First-principles data

## amorphous SiO2 with 2.1 OSiMe3 and 2.1 OH per nm², O atom (in C5H8O2; bonded to H and C; donating an H bond to O) of reacted acetylacetone (enol) (turned into C6H11O2 (with CH3 from the slab, on Si)), coverage 0.69 per nm²
HSE06 ΔSCF on r2SCAN+rVV10 geometries results
remark: its lab check passed, but had no case like this; one small patch, and a learned potential made the glass; the surface is metastable, as it has a lower form; other products may be lower
O 1s core ionization energy (relative to the vacuum level of the surface with no adsorbate, calibrated using one experimental peak): 537.72 eV
oxygen 1s core-electron binding energy shift (ΔCEBE) from the same level in the substrate: 0.18 eV

## amorphous In-Ga-Zn-O (In:Ga:Zn = 2:1:3), O atom (neighbours Zn at 1.94 Å (which has 4 O), Zn at 2.00 Å (4 O), In at 2.11 Å (5 O), In at 2.44 Å (4 O); 3.03 Å from the defect) at an O vacancy with one H 3.0 Å away (charge 0; as H on metal; the missing O was bonded to 2 In and 2 Zn; the metals nearest to the vacant site are In at 1.8 Å, Zn at 2.1 Å, Zn at 2.1 Å, Zn at 2.5 Å and Zn at 3.4 Å)
HSE06 on r2SCAN geometries results
remark: a learned potential made the glass; the structure isn't a minimum in HSE06; this form is never the stable one in HSE06
s contribution to the local spin moment in the PAW sphere: 0.005 electrons
atomic p spin population (PAW sphere): 0.055 electrons

## O₂* dissociation to 2 O* on Ir(100)
r2SCAN+rVV10//rev-vdW-DF2 results
remark: the same calculation in rev-vdW-DF2 missed its lab check; it probably has a faster way to split
activation energy from the adsorbed reactant: 0.14 eV
apparent activation barrier, referenced to the gas-phase reactant: -1.80 eV

## beta-Ga2O3 (C2/m), N on O's site next to Zn on Ga's site, charge +3, at a 4-fold site of Ga and a 3-fold site of O, C1 but nearly Cs symmetry, local vibrational mode: the 2nd highest of 2, an asymmetric O-N-O stretch
r²SCAN results
remark: may lie within the host's longitudinal optical band
KE(defect N)/KE(mode): 0.47
proportion of the vibrational mode's kinetic energy carried by an O neighbour 1.38 Å away from the N of the defect (greater share of 2 such neighbours): 0.16
KE(O)/KE(mode) for O at 1.38 Å from defect N (lower ratio of 2 such atoms): 0.15
mode KE fraction on one nearby O: 0.07

## interstitial F in a-InGaZnO₄ cooled at a rate of 270 K ps⁻¹
HSE06 (relaxed in HSE06) results
remark: a learned potential made the glass; not checked against measurements; a lower hop is often missed; one hop doesn't show how mobile it is
spread (standard deviation) across sites of the lowest one-hop diffusion barrier of F, charge -1: 0.54 eV

## HfB₂ (hafnium diboride) (P6/mmm, No. 191), Fe substitutional on Hf (Fe_Hf)
r²SCAN results
q_Bader(Fe): 0.89 e
μ(Fe): 3.19 μ_B
relaxation volume ΔV_rel: -3.3 Å^3
nearest Fe–B separation: 2.49 Å
nearest Fe–Hf separation: 3.11 Å

## the aqueous cleavage of the Si-O bond of Si(CH=CH2)(CH3)2-OSiH3 (a cluster model of a silylated oxide or low-k film) by acid hydrolysis with H3O⁺, 3 further explicit waters, etchant at 1 mol/L, direct path with no adduct
LC-ωPBE-D3(BJ)/SMD//B3LYP-D4 results
remark: this method missed its lab check; probably too high, as the hydronium must stay beside the bond
Δ‡G at 25 °C (greatest increase from the reactants or any preceding local minimum): 92.2 kJ/mol
lg(k/s⁻¹) per bond from Eyring theory at 25 °C and c(etchant) = 1 mol/L: -3.4

## amorphous In-Ga-Zn-O (In:Ga:Zn = 5:1:3), O atom (bonded to 3 In; 2.64 Å from the defect) at an O vacancy (charge +2; the missing O was bonded to 2 In and 2 Zn; nearest metals In at 2.1 Å, Zn at 2.4 Å, In at 2.5 Å, Zn at 2.7 Å and Zn at 2.9 Å)
HSE06 on r2SCAN geometries results
remark: such values missed their lab check; a learned potential made the glass; includes a lasting rearrangement of the glass
oxygen-17 quadrupolar coupling C_Q: 4.78 MHz

## the reaction Mo(PF3)6* → Mo(PF3)5* + PF3* on Si-terminated Mo3Si(110)
harmonic transition-state theory on rev-vdW-DF2 results
remark: this method missed its lab check on barriers
log₁₀ of the surface reaction probability per collision from the gas phase at 300 °C: -12.1

## amorphous In-Zn oxide (In:Zn = 1:5), O atom (bonded to 4 Zn at 1.92 to 2.00 Å), defect-free, quenched sample 5
HSE06 on r2SCAN geometries results
remark: such values missed their lab check; a learned potential made the glass
oxygen-17 quadrupolar coupling C_Q: -1.63 MHz

## bond scission step AlH(CH₃)₂* → Al(CH₃)₂* + H* on the Al/Rh-terminated (110) facet of RhAl at an initial coverage of 11.9 F* per nm², in-plane cell area 1.01 nm²
r2SCAN+rVV10//rev-vdW-DF2 results
remark: this method puts whole depositions too far uphill; the surface itself rearranges; an adsorbed state may be short-lived; it may split as it lands; the layer rearranges into a lower form than its reference; the layer has a lower arrangement that the search missed; may include a further rebuilding of the surface
reaction energy with each species adsorbed separately: -0.27 eV

## Si(100)-(2×1), with one H on each dimer atom, band of the antisymmetric C-H stretch of CH2 bonded to two C (one mode per cell) at the reacting site after the step Si-H* + Ru(EtCp)(dmpd) → Si-Ru(EtCp)* + Hdmpd (dmpd = 2,4-dimethylpentadienyl), 1.2 nm² cell
GGA-PBEsol results
remark: the product may have lower forms
average interatomic distance in the bonds that stretch: 1.108 Å

## isolated W atom adsorbed on Cu(111) covered by two pseudomorphic Zn overlayers
r2SCAN+rVV10 results
remark: the adatom is metastable, as it's lower once it enters or rearranges the surface; functionals disagree on its spin; the added element's arrangement is assumed
closest Zn separation at the energetically most favourable adsorption site: 2.38 Å
height above the topmost atom of the clean surface at the most stable adsorption site: 1.67 Å
Bader charge at the most stable site: 0.04 e
adatom local spin magnetic moment, magnitude, by Hirshfeld analysis at the energetically most favourable site: 1.79 μ_B

## reaction Si3H8* → SiH3SiH2* + SiH3* on Ni-terminated δ-Ni2Si(100) (axes b < a < c) precovered with 5.7 Cl per nm², in-plane cell area 1.05 nm²
optB88-vdW//rev-vdW-DF2 results
remark: not checked against measurements; an adsorbed state may be short-lived; it may split as it lands; the layer rearranges into a higher form than its reference, and a lower one may exist; an adsorbate has partly split
reaction energy with each species adsorbed separately: -1.34 eV

## H/4H-SiC(0001̄) at a coverage of one H on every surface C site, etch step (*Si)3CH + CH3(g) → (*Si)3C• + CH4(g) (CH3• taking H), simulation cell of 0.98 nm²
rev-vdW-DF2//r2SCAN+rVV10 results
remark: not checked against measurements; on the hexagonally stacked one of this polytype's two terraces
E_ads = E(surface + reactant) − E(surface) − E(reactant): -0.13 eV
ΔE (separated reactants → separated products): -0.37 eV
adsorbed product complex energy with respect to the isolated reactants: -0.52 eV
desorption energy E_des of the volatile product: 0.15 eV

## clean Mo(110) surface, band of the C-H stretch of CH3 bonded to Mo and Si (the lower in wavenumber of 2 such; 2 modes per cell) at the reacting site before the step Cl* + SiMe3* → SiMe3Cl (earlier: SiMe3Cl dissociates at its bond to Cl), in-plane cell area of 1.1 nm²
GGA-PBEsol results
average interatomic distance in the bonds that stretch: 1.150 Å

## m-zirconium dioxide, pair made of an O vacancy and a Ga substitutional on Zr (V_O–Ga_Zr), charge +2, spin 1/2, on the O site with 3 Zr at a mean 2.09 Å, about C1 symmetry, nucleus: Zr with 7 O at 2.04 to 2.28 Å, 4.7 Å from the atom with the most spin
HSE results
CQ(⁹¹Zr): -29.8 MHz
quadrupolar asymmetry parameter ηQ: 0.13
integrated spin magnetization in the atom's Voronoi volume: 0.002 electrons
PAW-sphere p spin population of the atom: 0.001 electrons
Nd↑ − Nd↓ in the atom's PAW sphere: 0.001 electrons

## MgO (magnesium oxide), interstitial Sn (Snᵢ) diffusion, path: the lowest for long-range travel, charge +2
HSE results
remark: not checked against measurements
ΔP_min, lowest principal value of the transition-state elastic dipole tensor less the orientational average of the ground-state one (P > 0 for expansion): -6.6 eV
ΔP2 (ΔP1 ≤ ΔP2 ≤ ΔP3), principal values of the saddle-point elastic dipole minus the orientation-averaged ground-state dipole, positive = expansive: 4.8 eV
ΔP_max, largest principal elastic dipole of the transition state after subtracting the orientation-averaged ground-state dipole (positive for dilatation of the crystal): 17.4 eV

## HfZrO4 (Pc), C on O's site next to F on O's site, polar orthorhombic phase, Hf and Zr in alternate (001) planes, charge -2, spin 1/2, on the O site with 1 Hf and 2 Zr at a mean 2.11 Å and the O site with 2 Hf and 2 Zr at a mean 2.19 Å, about C1 symmetry, nucleus: Zr with 7 O at 2.08 to 2.22 Å, 3.31 Å from the atom with the most spin
HSE results
remark: not checked against measurements
CQ(⁹¹Zr): 13.5 MHz
quadrupolar asymmetry parameter ηQ: 0.43

## hydroxylated (001) face of monoclinic-phase HfO₂ with bridge-bonded OH at an areal density of 7.6 nm⁻², gain peak (mostly the O-H stretch of hydrogen-bonded OH bonded to two Hf; the higher in wavenumber of 2 such) in the infrared difference spectrum (after less before, reacting groups only, field normal to the surface, 20 cm-1 line width) of the step O-H* + MoO2Cl2 → O-MoO2Cl* + HCl, in-plane cell area of 1.1 nm²
r2SCAN+rVV10 results
remark: such values missed their lab check in r2SCAN+rVV10; the product may have lower forms
harmonic frequency: 3346 cm-1

## Al(C₂H₅)Cl₂ on the Al/Cu-terminated η2-CuAl(001) surface, with a the longest and b the shortest cell axis
rev-vdW-DF2 results
remark: this method missed its lab check on binding energies
G_ads (harmonic), 10 Pa, 200 °C: -0.77 eV
G_ads (harmonic), 10 Pa, 300 °C: -0.49 eV
G_ads (harmonic), 10 Pa, 400 °C: -0.22 eV

## GaAs(110) surface carrying 1.5 adsorbed hydrogen atoms per nm², with no adsorbates beforehand, surface area of 1.35 nm² per cell
rev-vdW-DF2//r2SCAN+rVV10 results
remark: r2SCAN+rVV10 missed its lab check on level shifts
shift of the vacuum level from the unmodified surface, relative to the potential deep in the slab: -0.02 eV

## O diffusion along the coherent interface of Ir(111) with Ru(0001), commensurate 1:1 supercell, rotated 0°, with Ru strained 0.5%/0.5%
RPBE results
remark: the same calculation in r2SCAN missed its lab check; an idealized interface
energy of substitutional O relative to the lowest-energy O configuration there: 0.00 eV
excess energy of O on an interstitial site over the most favorable O configuration there: 0.38 eV

## amorphous In-Ga-Zn-O (In:Ga:Zn = 2:3:1), In atom (bonded to 5 O at 2.07 to 2.23 Å) (the higher in coupling of 2 such), pristine, quenched model 4
HSE06 on r2SCAN geometries results
remark: such values missed their lab check, which had only other elements; a learned potential made the glass
QCC C_Q for In-115: 342 MHz

## clean hexagonal La₂O₃(0001), ordered monolayer of the thiol C10H5F17S (R-SH → RS* + H*, R = 1H,1H,2H,2H-perfluorodecyl, H* on a surface anion), coverage 2.99 molecules nm⁻², 2 per surface cell
optB88-vdW on rev-vdW-DF2 geometries results
remark: this kind of calculation missed its lab check; such changes were mostly too negative; includes a rearrangement of the surface
work function shift ΔΦ on coating (vacuum-level step, excluding band bending): 1.19 eV

## 2H-WS2 (P63/mmc) with Te on 2.08% of the S sites (7.7×10²⁰ cm⁻³), bulk layered crystal, periodic array of neutral dopants, at the undoped r2SCAN+rVV10 lattice, no spin-orbit coupling
r2SCAN on r2SCAN+rVV10 geometries results
remark: not checked against measurements
ratio of free-carrier concentration in the host bands to dopant concentration: 0.00

## amorphous In-Ga-Zn oxide (In:Ga:Zn = 4:1:1), 12 Zn atoms, defect-free, quenched sample 5
r²SCAN results
remark: not checked against measurements; a learned potential made the glass
average initial-state chemical shift in Zn 1s binding energy for the 6 sites that are 4-fold coordinated by oxygen, referenced to the mean over all zinc sites: 0.07 eV
average initial-state chemical shift in Zn 1s binding energy for the 6 sites that are 5-fold coordinated by oxygen, referenced to the mean over all zinc sites: -0.07 eV

## ZrN(100) surface carrying 9.5 adsorbed iodine atoms per nm², with no adsorbates beforehand, surface area of 0.84 nm² per cell
r2SCAN+rVV10 results
pre-modification mean Bader charge of surface Zr that becomes bonded to 1 added I: 1.99 e
avg. Bader partial charge, surface Zr carrying 1 added I, after modification: 2.16 e
mean Zr–N back-bond length before modification, for back bonds that stay intact, surface Zr bonded to 1 of the added I: 2.268 Å
⟨d(Zr–N)⟩ of the intact back bonds after modification for surface Zr bonded to 1 of the added I atoms: 2.266 Å

## atomic H surface species on the Al-terminated (100) face of NiAl
rev-vdW-DF2 results
remark: this method missed its lab check
formation energy E_f with respect to gaseous H₂: -0.52 eV

## InP (indium phosphide), interstitial Zr (Zrᵢ) diffusion, path: the lowest for long-range travel, charge +4
HSE results
barrier height for migration: 2.51 eV

## gaseous AlH2(OSiH3), name: dihydrido(siloxo)aluminium
binary-encounter-Bethe (BEB) theory on G0W0 levels//ωB97X-D3(BJ) results
remark: not checked against measurements
rate coefficient for ionization by electron impact (Maxwell–Boltzmann distribution, k_BT_e = 2 eV): 1.7e-16 m³/s
rate coefficient for ionization by electron impact (Maxwell–Boltzmann distribution, k_BT_e = 3 eV): 1.7e-15 m³/s
rate coefficient for ionization by electron impact (Maxwell–Boltzmann distribution, k_BT_e = 5 eV): 1.2e-14 m³/s
rate coefficient for ionization by electron impact (Maxwell–Boltzmann distribution, k_BT_e = 10 eV): 6.8e-14 m³/s

## AuAl₂ (purple plague) (Fm3̄m, No. 225), boron trapped by the gold vacancy, B coordinated by 8 Al
r²SCAN results
smallest ħω of the three localized B modes in a rigid host lattice: 41 meV
second-lowest of the three local vibrational mode energies of B (host atoms fixed): 41 meV
highest vibrational mode energy ħω of B (host atoms fixed): 41 meV